HSE06 run on 2H-aluminum nitride, Hf–S defect pair (Hf_Al–S_N), charge 0, spin 1, about C3v symmetry, nucleus: Al with 4 N at 1.86 to 1.96 Å, 2.78 Å from the atom with the most spin, mean of 3 alike (remark: the isotropic part lacks core polarization) finished: smallest-magnitude principal value of the ²⁷Al hyperfine tensor = 4.00 MHz, intermediate-magnitude principal value of the ²⁷Al hyperfine tensor = 4.33 MHz, largest-magnitude principal component of A(²⁷Al) = 5.48 MHz